At the r2SCAN+rVV10 level, the band of the Hf-Cl stretch of Cl bonded to Hf (the lower in wavenumber of 2 such; one mode per cell) at the reacting site after the step Ta-O-H* + HfCl4 → Ta-O-HfCl3* + HCl (earlier: TaCl5 binds at O-H and loses Cl as HCl, then H2O replaces the grafted group's Cl with OH, releasing HCl (four times)) on α-cristobalite SiO2(101) with a single-silanol density of 4.9 nm⁻² (cell area 1.6 nm²) (remark: such values missed their lab check in r2SCAN+rVV10; the product may have lower forms; less sure, as it couples to atoms that were held) shows a harmonic wavenumber of 316 1/cm and an ω_harm (D in place of H) of 314 1/cm.